Q: What does r2SCAN give for P₄Pd₆Y in P-6m2, #187?
A: The intensity reflection coefficient at 450 nm is 37 %, the intensity reflection coefficient at 550 nm is 43 %, the intensity reflection coefficient at 633 nm is 50 % and the intensity reflection coefficient at 650 nm is 51 %.

Task: estimate the r2SCAN result for Mo₅N₆ in P6₃/mcm, #193.
Answer: intensity reflection coefficient at 450 nm 39 %, intensity reflection coefficient at 550 nm 46 %, intensity reflection coefficient at 633 nm 53 % and intensity reflection coefficient at 650 nm 53 %

Q: What does r2SCAN give for In₂PPd₈ in Immm, #71?
A: The intensity reflection coefficient at 450 nm is 51 %, the intensity reflection coefficient at 550 nm is 58 %, the intensity reflection coefficient at 633 nm is 62 % and the intensity reflection coefficient at 650 nm is 62 %.

Task: estimate the r²SCAN+rVV10 result for Ba₇O₂Sb₃ in I4/mmm, #139.
Answer: intensity reflection coefficient at 450 nm 31 %, intensity reflection coefficient at 550 nm 30 %, intensity reflection coefficient at 633 nm 27 % and intensity reflection coefficient at 650 nm 26 %

Task: estimate the r2SCAN result for Ba₂In₆NiRh in R-3m, #166.
Answer: intensity reflection coefficient at 450 nm 57 %, intensity reflection coefficient at 550 nm 57 %, intensity reflection coefficient at 633 nm 61 % and intensity reflection coefficient at 650 nm 61 %

Q: What does r2SCAN give for TiRhPtIn in I-4m2?
A: The intensity reflection coefficient at 450 nm is 55 %, the intensity reflection coefficient at 550 nm is 54 %, the intensity reflection coefficient at 633 nm is 55 % and the intensity reflection coefficient at 650 nm is 55 %.

Q: What does r2SCAN give for Al₃Hf₃IrPd₂ in P-62m, #189?
A: The intensity reflection coefficient at 450 nm is 47 %, the intensity reflection coefficient at 550 nm is 57 %, the intensity reflection coefficient at 633 nm is 58 % and the intensity reflection coefficient at 650 nm is 57 %.

Task: estimate the r2SCAN result for CrSi₄Ta in C2/m, #12.
Answer: intensity reflection coefficient at 450 nm 47 %, intensity reflection coefficient at 550 nm 50 %, intensity reflection coefficient at 633 nm 47 % and intensity reflection coefficient at 650 nm 46 %